DFT results

OFR2 predicts that orthorhombic SrPt2Zn3 (space group Cmcm) has a mean density of states in a window of roughly ±0.4 eV centred on EF of 0.388 states/eV per atom.
PBEsol predicts that tetragonal ScN (space group P42/mnm) (keeping the GaN lattice) has a hole eff. mass (directional harmonic avg.) of 1.451 m_e.
SevenNet-l3i5 (machine-learned potential) gives orthorhombic Cr5Si (space group Cmmm) a lowest zone-center optical phonon frequency (negative if imaginary) of 112.5 cm^-1.
LDA gives C6H14N4O6 (space group P21/c) (+4.5% biaxial strain in the (100) plane, other dimensions held) a computed band gap Eg of 3.05 eV.